Computed values

Task: estimate the DFT-PBEsol result for Cu2ZrS3 (C2/m).
Answer: bulk modulus B_0 61 GPa

Task: estimate the DFT-r2SCAN result for Mg2ZnO3 (Immm) (+1.2% shear strain between [010] and [100]).
Answer: ⟨d_NN⟩ 2.096 Å, minimum first-shell distance around O 2.089 Å and longest O bond length in the first coordination shell 2.141 Å

Task: estimate the rev-vdW-DF2 result for GeSiC₂ (No. 187).
Answer: average volume per atom 15.0 Å³ per atom

Task: estimate the DFT-HSE06 result for Hf₃Ta₅V₄ (No. 107).
Answer: theoretical electronic band gap 0.00 eV

Task: estimate the PET-OMat-S (machine-learned potential) result for MgZn3Si4As8 (P1).
Answer: average volume per atom 22.8 Å³ per atom

Q: What does DFT-r2SCAN give for Sc₃CoIn₂ (No. 123) (biaxially strained by -2.4% in the (110) plane)?
A: The magnetic moment per atom is 0.10 Bohr magnetons per atom.

Q: What does HSE06+BSE give for TlO₃Cl (No. 160)?
A: The binding energy of the first direct exciton is 1.088 eV, the lowest dipole-allowed exciton energy is 4.952 eV and the refractive index at 589 nm including excitonic effects is 2.033.

Task: estimate the DFT-r2SCAN result for CdZn₄Se₄Te (No. 160).
Answer: a-axis lattice constant 4.113 Å, lattice constant c 51.12 Å, calculated density 5.436 g/cc, ⟨d_NN⟩ 2.496 Å, minimum first-shell distance around Te 2.629 Å and longest Te bond length in the first coordination shell 2.738 Å

Task: estimate the DFT-PBEsol result for YZn₂SbO₆ (No. 146).
Answer: m_e* 0.30 m_0

Q: What does mBEEF give for TaFePtPd (No. 119)?
A: The magnetic moment per atom is 0.51 Bohr magnetons per atom.

Task: estimate the r2SCAN+D4 result for RbNaCdTe₂ (No. 119).
Answer: m_e* 0.19 m_0

Q: What does DFT (LDA) give for Ti₂AlN (No. 194) (uniaxial strain ∥ [11̄00]: -1%)?
A: The density of states within about 0.2 eV of the Fermi energy is 0.442 states/eV per atom, the strain-induced change in total energy is 1.254 meV per atom and the tension-positive uniaxial stress is -3.143 GPa.

Task: estimate the HSE06+D3(BJ) result for VMoNbS₆ (No. 8) (biaxially strained by -1% in the (001) plane).
Answer: average volume per atom 16.4 Å³ per atom

Task: estimate the MS-B86bl result for TiNbSi₂ (No. 12).
Answer: ΔH_f -0.42 eV atom⁻¹

Q: What does MS0 give for Ba₂CdF₆ (No. 71)?
A: The m_e* is 0.63 m_0.

Q: What does DFT-r2SCAN give for HfCrAg (No. 129) (remark: without LO-TO splitting)?
A: The highest-frequency Γ mode without LO–TO splitting is 351 cm^-1.